formula  symmetry  functional  modulus of rigidity (G) [GPa]  tensile modulus [GPa]
TaAuBe  Cmcm  r²SCAN  112  283